DFT results

Crystal  Case  Theory  Remark  ΔE_rxn (electronic) [eV]  ΔG_rxn (200 °C, each gas at 1 bar) [eV]  ΔG_rxn (300 °C, each gas at 1 bar) [eV]  ΔG_rxn (400 °C, each gas at 1 bar) [eV]
reaction Ru(C6H6)(tmm)(g) + 8 H2O(g) → Ru(s) + C6H6(g) + 4 CO2(g) + 11 H2(g)  tmm: trimethylenemethane  r2SCAN+rVV10//rev-vdW-DF2  this method missed its lab check, putting depositions too far uphill  2.94  -2.61  -3.37  -4.15
reaction Mo(N(CH3)2)4(g) + 8 H2O(g) → Mo(s) + 8 CO(g) + 20 H2(g) + 2 N2(g)  -  optB88-vdW//rev-vdW-DF2  this method missed its lab check, putting depositions too far uphill  15.31  -1.94  -4.64  -7.38